Calculated properties

formula & system & method & remark & result \\
\hline
bare β-Ga2O3(010) & etch step *Ga + *OH + HCl(g) → *Ga-Cl + H2O(g) (HCl turning OH into H2O; once the site has reacted with 1 HCl), 1.37 nm² cell & transition-state theory on rev-vdW-DF2//r2SCAN+rVV10 & not checked against measurements; a barrierless path may exist; the products lie above the transition state; the surface is metastable, as it has a lower form & base-10 logarithm of the reaction rate in s⁻¹ per unoccupied site, starting from the gaseous reactant at 1 Torr and 25 °C 4.2; base-10 logarithm of the reaction rate in s⁻¹ per unoccupied site, starting from the gaseous reactant at 1 Torr and 250 °C 3.5; base-10 logarithm of the reaction rate in s⁻¹ per unoccupied site, starting from the gaseous reactant at 1 Torr and 600 °C 3.2; log10 of the elementary-step rate constant in s⁻¹ from the adsorbed state at T = 25 °C 9.4; log10 of the elementary-step rate constant in s⁻¹ from the adsorbed state at T = 250 °C 10.2; log10 of the elementary-step rate constant in s⁻¹ from the adsorbed state at T = 600 °C 10.6 \\
elementary step CCHCH$_2$CHCCHCH$_2$CO* + O* → CCHCH$_2$CHCCHCHCO* + OH* on Pt(111) & - & r2SCAN+rVV10//rev-vdW-DF2 & not checked against measurements & ΔE of reaction with adsorbates at infinite separation -0.13 eV \\